We ran ωB97M-V/SMD//B3LYP-D4 with no outer waters on aqueous [MoO2(C3H2O4)(OH)(H2O)]⁻ (distorted octahedral, singlet, ligand bound by 2 carboxyl O; ligand, in any protonation state: malonate) and found that its lowest Wiberg bond order from Mo to the ligand's carboxyl O is 0.32, its highest Wiberg bond order from Mo to the ligand's carboxyl O is 0.48, its lowest Wiberg bond order from Mo to oxo is 1.72, its highest Wiberg bond order from Mo to oxo is 1.73, its Wiberg bond order from Mo to hydroxide is 0.78 and its Wiberg bond order from Mo to water is 0.15.